DFT results

Crystal, Symmetry, System, Theory, Result
Sc2NiZn, Amm2, on the lattice of Y2NiZn, r²SCAN, density of states within about 0.2 eV of the Fermi level 0.995 states/eV per atom; mean Fermi velocity 2.659 10⁵ m/s
Ca₄Ag, "I4/m, no. 87", -, HSE, density of states within about 0.2 eV of the Fermi level 0.781 states/eV per atom
HfMnAu₄, "C2/m, no. 12", -, DFT-LDA, density of states within about 0.2 eV of the Fermi level 0.407 states/eV per atom; spin polarisation near the Fermi level 26.26 %; largest spin moment on one atom 3.842 μB
V₂Fe, "P3̄m1, no. 164", at 7.5 GPa, HISS, density of states within about 0.2 eV of the Fermi level 0.222 states/eV per atom